Ni2Cu3La [Cmmm]; optB86b-vdW; formation energy from the elements: -0.2 eV atom⁻¹ [measured: Ni2Cu3La (P6/mmm): formation enthalpy = -107.5 kJ/mol (298 K)]